Computed values

formula	system	functional	remark	layer 2 character of the conduction-band minimum (bottom layer = 1) [%]	layer 3 character of the conduction-band minimum (bottom layer = 1) [%]
WSe2-MoSe2-WSe2 sandwich structure with AbA-BaB-AbA stacking order	bottom-up stacking notation, uppercase anions, strained into a commensurate 1×1 cell	rev-vdW-DF2 with spin-orbit coupling	not checked against measurements	57	21